Calculated properties

Q: What does ωB97M-V//r2SCAN+rVV10 give for MeOH adsorbed on GaN(0001), with three F for every four top Ga atoms (coverage 0.95 per nm², intact) (remark: not checked against measurements; the slab has an unscreened polarization field; a bond of the surface opens)?
A: The binding energy to the surface (negative if bound) is -1.93 eV.

Task: estimate the DFT (r2SCAN) result for an O atom (bonded to 1 Ga and 2 Zn; 3.55 Å from the defect) at an O vacancy (charge +2; the missing O was bonded to 2 Ga and 1 Zn; nearest metals Ga at 2.0 Å, Ga at 2.1 Å, Zn at 2.5 Å, Ga at 3.3 Å and Ga at 3.4 Å) in amorphous Ga-Zn oxide (Ga:Zn = 1:1) (remark: not checked against measurements; a learned potential made the glass; without the cell's charged background, about 0.2 eV higher per unit of positive charge; with the core hole its sign may differ).
Answer: initial-state O 1s core-level binding energy shift relative to the O average in the defect-free film -0.23 eV and change in the atom's initial-state O 1s binding energy on introducing the defect -0.10 eV

Q: What does DFT (r2SCAN) give for Re on Si's site at the 90° Shockley partial in Si (Fd-3m) (Burgers vector 1/6⟨112⟩, line along ⟨110⟩, glide plane (111), core structure: glide set, with the double-period reconstruction, one defect per 15.4 Å of line) (remark: not checked against measurements)?
A: The ε(0/-1) − E_VBM,bulk at the core is 0.21 eV and the charge transition level ε(0/-1) in the bulk, relative to the VBM is 0.21 eV.

Task: estimate the hybrid DFT (HSE06) result for migration of the Ti interstitial in α-quartz germanium dioxide (path: the lowest for long-range travel along one line, charge +4) (remark: a rival form or path lies close; not checked against measurements).
Answer: lowest eigenvalue of the saddle-point elastic dipole tensor relative to the orientation-averaged ground state (positive for lattice expansion) -3.8 eV, intermediate principal value of the saddle-point elastic dipole tensor relative to the orientation-averaged ground state (positive = expansive) 1.2 eV and ΔP_max, largest principal elastic dipole of the transition state after subtracting the orientation-averaged ground-state dipole (positive for dilatation of the crystal) 5.4 eV

Task: estimate the RPBE//rev-vdW-DF2 result for the reaction HCl* → Cl* + H* on Al-terminated RuAl(100) precovered with 5.6 Cl per nm² (1.07 nm² cell) (remark: not checked against measurements; an adsorbed state may be short-lived; the search may have missed a lower arrangement of the layer).
Answer: reaction energy E_rxn, non-interacting separate adsorbates -0.93 eV

Q: What does transition-state theory on r2SCAN+rVV10 give for the etch step (*Ge)2(*GeH)Ge(SH) + HF(g) + HF(g) → (*Ge)(*GeH)GeF(SH) + *GeH + HF(g) (HF breaking the Ge-Ge back bond, with a second HF as the proton's relay) on (2×1)-reconstructed Ge(100) with SH/H-capped dimers (one of each per dimer), every SH on the same side of the row (at a site where one Ge atom starts bonded to S at 2.26, Ge at 2.45, Ge at 2.46, Ge at 2.50 Å, 1.28 nm² cell) (remark: this method missed its lab check on barriers)?
A: The common logarithm of the elementary-step rate constant in s⁻¹ at 25 °C, referenced to the adsorbed state is -10.0, the common logarithm of the elementary-step rate constant in s⁻¹ at 250 °C, referenced to the adsorbed state is -0.2 and the common logarithm of the elementary-step rate constant in s⁻¹ at 600 °C, referenced to the adsorbed state is 5.0.

Q: What does r2SCAN+rVV10 give for free-standing 2H-MoS2 monolayer with Lu at the Mo site (remark: a lower bound, as the guest's own compounds aren't counted; not checked against measurements)?
A: The Mo-rich formation energy for charge state q = 0, with lutetium supplied from its hcp metal is 0.66 eV and the S-rich formation energy for charge state q = 0, with lutetium supplied from its hcp metal is -2.11 eV.

Task: estimate the binary-encounter-Bethe (BEB) theory on G0W0 levels//ωB97X-D3(BJ) result for gaseous Si2H4 (name: disilene) (remark: not checked against measurements).
Answer: electron energy at the peak of the ionisation cross section 52 eV

Task: estimate the r2SCAN with HSE06 band edges result for F on N's site in Si2ON2 (Cmc21) (with the pure elements as reservoirs) (remark: not checked against measurements).
Answer: formation energy for E_F in the middle of the band gap 1.47 eV

Q: What does optB88-vdW//rev-vdW-DF2 give for the reaction SiH2I2* → SiHI2* + H* on Si-terminated TaSi2(10-12) precovered with 9.2 Cl per nm² (1.53 nm² cell) (remark: the same calculation in rev-vdW-DF2 missed its lab check on clean surfaces' barriers; the layer has a lower arrangement that the search missed; the surface itself rearranges; counts from the reactant's rearranged layer; the top may be too high, as its layer is in a higher form than the reactant's; may include a further rebuilding of the surface; the layer is metastable; it binds differently on the clean surface; the clean surface's value is doubtful)?
A: The ΔΔE_TS (covered − clean, each vs. gas phase) is 2.50 eV.

Q: What does r2SCAN+rVV10//rev-vdW-DF2 give for the reaction Pt(CH3)2(CO)2* → Pt(CH3)2(CO)* + CO* on Si-terminated PtSi(011) (axes b < a < c) precovered with 2.5 H per nm² (1.58 nm² cell) (remark: the same calculation in rev-vdW-DF2 missed its lab check on clean surfaces' barriers; it may split as it lands; only an estimate, as no saddle converged)?
A: The activation energy from the adsorbed reactant is 0.27 eV.

Task: estimate the ωB97M-V//ωB97X-D3(BJ) result for the gas-phase dissociative ionization e⁻ + Ni(Me-amd)2 → Ni(Me-amd) + Me-amd⁺ (rearranged) + 2 e⁻ (Me-amd: N,N'-dimethylacetamidinato) (remark: not checked against measurements).
Answer: minimum energy thermochemically required for the reaction at 0 K 11.78 eV

Task: estimate the RPBE ΔSCF on r2SCAN+rVV10 geometries result for a Cl atom (bonded to W, and to 2 Rh of the surface; Cl-W 2.89 Å, Cl-surface Rh 2.43 to 2.45 Å) of intact adsorbed WOCl4 on clean Rh(111) (coverage 1.01 per nm²) (remark: not checked against measurements; partly dissociated, with a bond stretched by over 18%; at best metastable, as a reacted form is lower).
Answer: Cl 2p3/2 binding energy shift relative to Cl bonded to W in gas-phase WOCl4 (work function of the adsorbate-free surface added) -2.50 eV

Task: estimate the DFT (r2SCAN) result for GaN (P63mc) with Sn on 1.39% of the N sites (6.1×10²⁰ cm⁻³) (periodic array of neutral dopants, at the undoped r2SCAN lattice) (remark: not checked against measurements).
Answer: mean normal strain (ε_xx + ε_yy + ε_zz)/3 on freeing the cell 0.498 %, Δc/c upon cell relaxation 0.637 %, strain normal to the c axis if the cell were allowed to relax 0.429 %, linear lattice strain per unit dopant concentration 8.16 Å^3 and computed lattice-strain contribution to the doping-induced band gap change -0.107 eV

Task: estimate the LAK on r2SCAN geometries result for a Ga atom (bonded to 4 O; 3.85 Å from the defect) at interstitial H (charge -1; as H on metal; nearest metals In at 1.9 Å, In at 2.1 Å, Zn at 2.7 Å, Zn at 2.9 Å and In at 3.1 Å) in amorphous phase of In-Ga-Zn-O with 5:1:6 cation stoichiometry (remark: such values missed their lab check; a learned potential made the glass; usually not the lowest form at this charge).
Answer: gallium-71 quadrupolar coupling C_Q 12.0 MHz

Q: What does rev-vdW-DF2 give for the band of the Al-O stretch of OH bonded to Al (mixed with the bend of OH bonded to Al; motion of the slab's own bonds; 4 modes per cell) at the reacting site before the step O-H* + HfCl4 → O-HfCl3* + HCl on (OH + H)/AlN(10-10) at full coverage (one OH atop each surface Al, one H atop each surface N) (0.9 nm² cell)?
A: The mean harmonic wavenumber weighted by IR intensity is 763 cm-1.